Calculated properties

Within transition-state theory on rev-vdW-DF2//r2SCAN+rVV10, the reaction O-H* + HfCl4 → O-HfCl3* + HCl at a full inhibitor layer of acetic acid (bound by AcOH + OH* → C2H3O2* + H2O; 4.1 per nm²), less one molecule per cell, on amorphous MoO3 with 4.1 OH/nm² (model of the native oxide on Mo) (1.46 nm² cell, gas at 10 Pa) (remark: not checked against measurements; a structure isn't fully relaxed; from a constrained structure, not a true saddle; one patch of a glass that a learned potential made; the reference layer relaxed to a lower form; the true top may be higher; with estimated vibrations) is found to have an Arrhenius activation energy for reaction from the adsorbed state (250 °C) of 0.29 eV, a log k (base 10, k in s⁻¹) for the surface reaction from the adsorbed state at 250 °C of 10.3 and a log10 of the reactive sticking coefficient at 250 °C of -0.1.
Within r2SCAN+rVV10//rev-vdW-DF2, the Rh(2,4-pentanedionate)2 surface species on (211)-oriented rhodium (acac: acetylacetonate) (remark: the same calculation in rev-vdW-DF2 missed its lab check; the slab's lower magnetic state isn't used) is found to have a formation energy relative to Rh(s), CH4(g), H2O(g) and H2(g) of 8.64 eV.
Within hybrid DFT (HSE06), the Cu_i–N_O complex in monoclinic HfO2 [P21/c, #14] (in its lowest form at each charge) (remark: not checked against measurements) is found to have a relaxation volume of the defect with charge +1, electron chemical potential at the VBM of 7.4 Å^3 and a relaxation volume for q = +1, EF at the CBM of 7.5 Å^3.
Within DFT (LDA), Sc-substituted wurtzite GaN (41.7% cation-site substitution) ((0001) film at -2% biaxial strain, one quasi-random Ga28Sc20N48 cell) (remark: not checked against measurements) is found to have a lattice parameter a of 3.237 Å and a unit-cell parameter c of 5.253 Å.